Simulation summary

## Nb<sub>4</sub>WMo<sub>3</sub> (space group P4/mmm)
HSE06 results
remark: doubtful: it includes the strain energy of another functional's geometry
enthalpy of formation: -0.1 eV atom⁻¹

## BeGaAlTe<sub>4</sub> (space group I-4), -0.8% equibiaxial strain in (001)
TASK results
calculated direct band gap: 2.551 eV

## LiInAs (space group P-3m1)
r2SCAN results
remark: doubtful: the gap is so narrow that the bands may be inverted
electron band mass: 0.06 m0

## KAs<sub>3</sub> (space group I4/mcm)
r2SCAN results
remark: doubtful: it relaxed to a cell whose proportions differ from the given one's by over 8%
static dielectric constant κ: 11

## MgZn4S5 (space group R3m)
PBEsol results
harmonic mean of the directional hole effective masses: 0.440 m0

## AgIr<sub>7</sub> (space group P4/mmm), -1% equibiaxial strain in (110)
rSCAN results
average DOS within approximately ±0.2 eV of the Fermi level: 0.850 states/eV per atom

## Y<sub>2</sub>CuAu (space group Fm-3m)
r2SCAN results
average DOS within approximately ±0.2 eV of the Fermi level: 0.525 states/eV per atom
mean carrier speed at the Fermi energy: 4.948 10⁵ m/s

## K4HClBr2 (space group P2/m), +1.5% biaxial strain in the (001) plane
PBEsol results
remark: without LO-TO splitting
highest phonon wavenumber at q = 0 (without LO–TO splitting): 460 1/cm

## In4AlPSb4 (space group I-4m2)
HSE06 results
calculated bandgap: 0.6 eV

## WTa<sub>2</sub>V<sub>3</sub>C<sub>3</sub> (space group P3m1)
r2SCAN results
phonon-induced electrical resistivity parallel to the basal plane at room temperature: 28.23 μΩ·cm
phonon-limited electrical resistivity ρ<sub>c</sub> at room temperature: 20.69 μΩ·cm
electron-phonon coupling constant λ: 0.351
electron mean free path (EMFP) at room temperature: 7.906 nm

## TaNb<sub>3</sub>Co<sub>4</sub>Ge<sub>4</sub> (space group P-43m)
OFR2 results
enthalpy of formation: -0.6 eV atom⁻¹

## ZrAuIn (space group Cmcm)
rSCAN results
average DOS within approximately ±0.2 eV of the Fermi level: 0.415 states/eV per atom